1. a-In-Ga-O (cation ratio In:Ga = 3:1), O atom (bonded to 3 In and 1 Ga; 3.29 Å from the defect) at an O vacancy (charge 0; the missing O was bonded to 3 In; nearest metals In at 1.6 Å, In at 2.2 Å, In at 2.6 Å, In at 2.8 Å and Ga at 3.0 Å): LAK on r²SCAN geometries (remark: such values missed their lab check; a learned potential made the glass) ¹⁷O quadrupolar coupling constant C_Q -1.51 MHz
2. In-Ga-Zn oxide (amorphous, 2:1:3 metal atomic ratio), O atom (bonded to 1 In and 4 Zn at 1.97 to 2.31 Å), defect-free, quenched sample 3: LAK on r²SCAN geometries (remark: such values missed their lab check; a learned potential made the glass) ¹⁷O quadrupolar coupling constant C_Q -1.81 MHz
3. In-Ga-Zn oxide (amorphous, 2:3:1 metal atomic ratio), O atom (bonded to 2 Ga; 3.66 Å from the defect) at interstitial H (charge -1; as H on metal; nearest metals Zn at 1.6 Å, Ga at 1.7 Å, Ga at 3.2 Å, Ga at 3.5 Å and Zn at 3.6 Å): DFT (r2SCAN) (remark: such values missed their lab check; a learned potential made the glass; usually not the lowest form at this charge) ¹⁷O quadrupolar coupling constant C_Q 4.93 MHz, quadrupolar asymmetry parameter ηQ 0.48
4. a-In-Zn-O (cation ratio In:Zn = 1:5), O atom (of a hydroxyl; neighbours Zn at 2.04 Å (which has 4 O), Zn at 2.06 Å (4 O), Zn at 2.09 Å (4 O); H at 0.977 Å; 0.98 Å from the defect) at interstitial H (charge -1; as a hydroxyl; nearest metals Zn at 2.4 Å, Zn at 2.4 Å, Zn at 2.5 Å, Zn at 2.6 Å and Zn at 2.6 Å): LAK on r²SCAN geometries (remark: such values missed their lab check; a learned potential made the glass; it may ionize in a larger cell; metals trap two of the electrons, and in HSE06 such forms are almost never as stable as charge +1; includes a lasting rearrangement of the glass) ¹⁷O quadrupolar coupling constant C_Q -6.33 MHz, quadrupolar asymmetry parameter ηQ 0.40
5. amorphous form of InGaZnO4, O atom (neighbours Ga at 1.86 Å (which has 3 O), Ga at 1.88 Å (5 O), Zn at 1.92 Å (5 O); 2.76 Å from the defect) at an O vacancy holding one H (charge -1; as H on metal; the missing O was bonded to 1 In, 2 Ga and 1 Zn; nearest metals Ga at 1.5 Å, Zn at 1.7 Å, In at 2.4 Å, Ga at 2.5 Å and Ga at 2.9 Å): HSE06 on r²SCAN geometries (remark: such values missed their lab check; a learned potential made the glass; it may ionize in a larger cell; metals trap two of the electrons, and in HSE06 such forms are almost never as stable as charge +1) ¹⁷O quadrupolar coupling constant C_Q 5.07 MHz, quadrupolar asymmetry parameter ηQ 0.73
6. In-Ga-Zn oxide (amorphous, 2:1:2 metal atomic ratio), O atom (bonded to 3 In and 1 Zn; 3.00 Å from the defect) at interstitial H (charge +1; as a hydroxyl; nearest metals Zn at 2.5 Å, In at 2.6 Å, In at 2.7 Å, Zn at 2.9 Å and In at 3.1 Å): LAK on r²SCAN geometries (remark: such values missed their lab check; a learned potential made the glass; the sign means little, as η is near 1) ¹⁷O quadrupolar coupling constant C_Q 2.92 MHz
7. a-In-Zn-O (cation ratio In:Zn = 1:3), O atom (bonded to 1 In and 3 Zn at 1.95 to 2.13 Å), defect-free, quenched sample 6: r²SCAN with semicore states (remark: such values missed their lab check; a learned potential made the glass) ¹⁷O quadrupolar coupling constant C_Q -1.81 MHz
8. amorphous form of In2O3, O atom (bonded to 3 In at 2.04 to 2.20 Å), defect-free, quenched sample 6: LAK on r²SCAN geometries (remark: such values missed their lab check; a learned potential made the glass) ¹⁷O quadrupolar coupling constant C_Q 4.21 MHz
9. a-In-Ga-O (cation ratio In:Ga = 1:1), O atom (bonded to 1 In and 2 Ga; 2.67 Å from the defect) at an O vacancy with one H 2.1 Å away (charge -1; as H on metal; the missing O was bonded to 2 In and 1 Ga; the metals nearest to the vacant site are Ga at 1.6 Å, In at 2.0 Å, In at 2.2 Å, In at 3.7 Å and Ga at 3.7 Å): LAK on r²SCAN geometries (remark: such values missed their lab check; a learned potential made the glass; it may ionize in a larger cell; metals trap two of the electrons, and in HSE06 such forms are almost never as stable as charge +1) ¹⁷O quadrupolar coupling constant C_Q 4.32 MHz
10. a-Ga-Zn-O (cation ratio Ga:Zn = 5:1), O atom (bonded to 3 Ga; 3.41 Å from the defect) at an O vacancy (charge 0; the missing O was bonded to 3 Ga; nearest metals Ga at 1.5 Å, Ga at 1.6 Å, Ga at 2.8 Å, Ga at 3.1 Å and Ga at 3.7 Å): DFT (r2SCAN) (remark: such values missed their lab check; a learned potential made the glass) ¹⁷O quadrupolar coupling constant C_Q 4.75 MHz, quadrupolar asymmetry parameter ηQ 0.48
11. In-Ga-Zn oxide (amorphous, 3:2:1 metal atomic ratio), O atom (bonded to 3 In, 1 Ga and 1 Zn at 1.92 to 2.51 Å), defect-free, quenched sample 5: LAK on r²SCAN geometries (remark: such values missed their lab check; a learned potential made the glass) ¹⁷O quadrupolar coupling constant C_Q 2.95 MHz
12. amorphous In-Zn oxide (In:Zn = 1:1), O atom (bonded to 4 Zn; 3.36 Å from the defect) at an O vacancy (charge +2; the missing O was bonded to 2 In and 2 Zn; nearest metals Zn at 2.4 Å, In at 2.5 Å, Zn at 2.7 Å, In at 2.8 Å and Zn at 2.9 Å): DFT (r2SCAN) (remark: such values missed their lab check; a learned potential made the glass) ¹⁷O quadrupolar coupling constant C_Q 2.66 MHz, quadrupolar asymmetry parameter ηQ 0.39
13. a-In-Zn-O (cation ratio In:Zn = 1:2), O atom (bonded to 2 In and 2 Zn at 1.97 to 2.25 Å) (the higher in coupling of 2 such), defect-free, quenched sample 4: LAK on r²SCAN geometries (remark: such values missed their lab check; a learned potential made the glass) ¹⁷O quadrupolar coupling constant C_Q -3.01 MHz
14. In-Ga-Zn oxide (amorphous, 4:1:1 metal atomic ratio), O atom (bonded to 3 In; 2.72 Å from the defect) at interstitial H (charge +1; as a hydroxyl; nearest metals In at 2.4 Å, In at 2.6 Å, In at 2.7 Å, Ga at 2.8 Å and Ga at 2.8 Å): DFT (r2SCAN) (remark: such values missed their lab check; a learned potential made the glass; includes a lasting rearrangement of the glass) ¹⁷O quadrupolar coupling constant C_Q 5.77 MHz, quadrupolar asymmetry parameter ηQ 0.12
15. In-Ga-Zn oxide (amorphous, 5:1:6 metal atomic ratio), O atom (bonded to 3 In at 2.09 to 2.23 Å), defect-free, quenched sample 6: r²SCAN with semicore states (remark: such values missed their lab check; a learned potential made the glass) ¹⁷O quadrupolar coupling constant C_Q 4.59 MHz
16. amorphous In-Ga oxide (In:Ga = 2:1), O atom (bonded to 3 In and 1 Ga; 3.74 Å from the defect) at an O vacancy (charge +2; the missing O was bonded to 1 In and 2 Ga; nearest metals Ga at 2.6 Å, In at 2.7 Å, In at 2.9 Å, Ga at 2.9 Å and Ga at 3.5 Å): LAK on r²SCAN geometries (remark: such values missed their lab check; a learned potential made the glass; includes a lasting rearrangement of the glass) ¹⁷O quadrupolar coupling constant C_Q 1.82 MHz